r²SCAN predicts that Pd8CoTiSc2 (P4/mmm) has a volume of 15.1 Å³/atom.
r²SCAN+rVV10 predicts that NiMgGe3As4 (P3m1) (remark: the magnetic order is undecided) has a largest atomic moment of 0.42 μB, a magnetisation of 0.00 T, a size of the spin polarisation at Fermi level of 1 % and a lead of parallel spins over the best other order of 3 meV per magnetic atom.
r²SCAN+rVV10 gives MoZr2O7 (P21/c) an energy of formation of -3.07 eV/atom.
r²SCAN predicts that GaCu2Ba3 (C2/m) has a density of 4.44 g/cm³ and a cohesive energy of 2.95 eV/atom.
r²SCAN gives WNiS4 (Ibam) an electronic permittivity by r2SCAN of 5.91.
r²SCAN+rVV10 gives PbSiH3 (P-3m1) an energy of formation of 0.14 eV/atom.
r²SCAN predicts that Lu2Ta5V3Fe20 (I-4m2) has a density of 10.22 g/cm³, a cohesive energy of 5.23 eV/atom and a states at Fermi level of 0.867 per eV per atom.
r²SCAN gives FeNiSbAs (P21/m) a net moment of 0.00 μB/atom.
r²SCAN gives Al2MgSiO6 (R-3) a volume of 8.7 Å³/atom.
GGA-PBEsol gives the (10-12) surface of Sc2Co3Si (P63/mmc) (no spin) a work function of 3.38 eV.
r²SCAN predicts that the (11-22) surface of Sc2Ni3Si (P63/mmc) (no spin) has a surface energy of 2.01 J/m2.
r²SCAN predicts that MoRb10As14O2S2I2 (P1) has a bulk modulus of 10 GPa.